DFT results

crystal	system	theory	bond order (Wiberg) of the Ge–H linkage to the departing fragment	IAO partial charge of the central Ge [e]	IAO-derived partial atomic charge on the H being displaced [e]	Wiberg bond index of the forming Ge–F bond
transition state in the aqueous cleavage of the Ge-H bond of GeH2(SiH3)-H (a cluster model of SiGe) by HF2⁻ with NH4⁺	3 further explicit waters, etchant at 1 mol/L, its parts already together, direct path with no adduct; at this point: Ge-F forms, Ge-H breaks and H transfer	ωB97M-V/SMD//B3LYP-D4	0.35	0.53	-0.25	0.36